Calculated properties

- cubic CoSi₂ in Fm3̄m, No. 225, P interstitial (Pᵢ), P takes a site of Co and pushes that atom out, under 1 bar of P2, if no compound forms: r²SCAN+rVV10 on rescaled r²SCAN geometries (remark: not checked against measurements) base-10 logarithm of the solid solubility of phosphorus at 100 °C in atoms per matrix atom -4.9, base-10 logarithm of the solid solubility of phosphorus at 400 °C in atoms per matrix atom -4.6, base-10 logarithm of the solid solubility of phosphorus at 800 °C in atoms per matrix atom -4.5
- Co in P63/mmc, P trapped at a vacancy, ferromagnetic, vacancies in equilibrium, under 1 bar of P2, if no compound forms: RPBE (remark: not checked against measurements; beyond the dilute limit, so only a formal value) base-10 logarithm of the solid solubility of phosphorus at 100 °C in atoms per matrix atom 11.6, base-10 logarithm of the solid solubility of phosphorus at 400 °C in atoms per matrix atom 4.7, base-10 logarithm of the solid solubility of phosphorus at 800 °C in atoms per matrix atom 1.5